Calculations on Sr₃Cr₂O₈ (strontium chromium oxide) (P1̄) with r2SCAN+U yield an electron effective mass of 7.30 electron masses.
With r2SCAN meta-GGA, we obtain for Hf2Zn3In3 (Pmmm) an electrons per atom (filled shells, In 5p) of 2.5 and a band centre from the Fermi level (filled shells, In 5p) of -3.70 eV.
Calculations on Pd2Pt6In (C2/m) with r2SCAN meta-GGA yield an absorption of a small sphere in water (400 to 700 nm) of 15 μm²/μm³ and an absorption of a small sphere in water (700 to 1350 nm) of 2.9 μm²/μm³.
With r2SCAN+U, we obtain for Bi₂NiPtO₆ (bismuth nickel platinum oxide) (R3) a magnetic moment of 0.00 μB per atom.